DFT results

| Formula | Symmetry | Theory | Remark | Result |
|---|---|---|---|---|
| Ba2AgAs | Fm-3m | r2SCAN | - | m_h* (harmonic average over directions) 0.285 m_e |
| LiLaNCl | R3m | r2SCAN | doubtful | m_h* (harmonic average over directions) 1.241 m_e |
| tetragonal Ba1 Na2 Sb2 Sr1 | P-4m2 | PBEsol | - | m_h* (harmonic average over directions) 0.988 m_e; polycrystalline shear modulus in the Voigt-Reuss-Hill approximation 11.29 GPa; VRH Young's modulus 29.42 GPa; stiffness matrix element C11 40.28 GPa; stiffness matrix element C12 19.33 GPa |
| monoclinic Be1 Hg1 S3 Te2 Zn3 | Cm | r²SCAN+rVV10 | - | m_h* (harmonic average over directions) 0.404 m_e |